4H-carborundum, Fe_Si, 4H polytype, charge -2, spin 2, on the hexagonal site of Si, about Cs symmetry, nucleus: Si with 4 C at 1.82 to 1.91 Å, 3.07 Å from the atom with the most spin, mean of 2 alike, the higher in isotropic coupling's size of 2 such; PBEsol on HSE06 geometries (remark: sensitive to the k-mesh); net spin on the atom (in its Voronoi cell) 0.016 electrons
Si (elemental silicon), C_i–Pt_Si pair, charge +1, spin 1/2, about Cs symmetry, nucleus: Si with 4 Si at 2.34 to 2.37 Å, 3.43 Å from the atom with the most spin, mean of 2 alike; PBEsol on HSE06 geometries; net spin on the atom (in its Voronoi cell) 0.029 electrons
monoclinic hafnium(IV) oxide (P2_1/c), V_O–Si_Hf pair, charge -1, spin 1/2, on the O site with 3 Hf at a mean 2.08 Å, about C1 symmetry, nucleus: Hf with 7 O at 2.03 to 2.25 Å, 3.41 Å from the atom with the most spin; DD-PBE0 on HSE06 geometries; net spin on the atom (in its Voronoi cell) 0.009 electrons
β-Si3N4 (P63/m), Zr on Si's site, charge -1, spin 1/2, about Cs symmetry, nucleus: Si with 4 N at 1.66 to 1.77 Å, 2.94 Å from the atom with the most spin; HSE06; net spin on the atom (in its Voronoi cell) 0.012 electrons; net s spin on the atom (in its PAW sphere) 0.003 electrons; net p spin on the atom (in its PAW sphere) 0.001 electrons; net d spin on the atom (in its PAW sphere) 0.005 electrons
α-quartz silicon(IV) oxide (P3_221), V_O–Mg_Si pair, charge +1, spin 1/2, about C1 symmetry, nucleus: Si with 4 O at 1.58 to 1.81 Å, part of the defect, 5.81 Å from the atom with the most spin; HSE06 (remark: HSE06, which gave the structure, may spread the hole too far); net spin on the atom (in its Voronoi cell) 0.000 electrons